{"formula": "HTlO2", "sg": "Pa-3", "xc": "PET-OMat-S+D3(BJ) (machine-learned potential)", "volume [Å³/atom]": 10.8}